Computed values

| Crystal | Case | Functional | Remark | Result |
|---|---|---|---|---|
| clean wurtzite ZnO(10-10) | Mo atom (bonded to 6 F, and to O of the surface) of intact adsorbed MoF6, coverage 0.75 per nm² | HSE06 ΔSCF on r2SCAN+rVV10 geometries | not checked against measurements; at best metastable, as a reacted form is lower; a bond of the surface opens; less sure, as electrons probably drifted into a level that the hole pulls down; less sure for a transition metal in a compound | core-level Mo 3d5/2 binding-energy shift (relative to Mo bonded to 6 F in gaseous MoF6) -4.49 eV |
| fluorine-terminated anatase TiO2(101) (5.2 terminal F/nm², 5.2 bridging F/nm²) | Mo atom (in Cl2MoO2; bonded to 2 O and 2 Cl, and to 2 F of the surface) of reacted MoO2Cl2 (turned into Cl2FMoO2 (with F from the slab, on F and Ti)), coverage 0.86 per nm² | r2SCAN ΔSCF on r2SCAN+rVV10 geometries | not checked against measurements; other products may be lower; less sure, as electrons probably drifted into a level that the hole pulls down; less sure for a transition metal in a compound | core-level Mo 3d5/2 binding-energy shift (relative to Mo bonded to 2 O and 2 Cl in gaseous MoO2Cl2) 0.33 eV; final-state (screening) part of the Mo 3d5/2 shift (relative to Mo bonded to 2 O and 2 Cl in gaseous MoO2Cl2) -1.80 eV |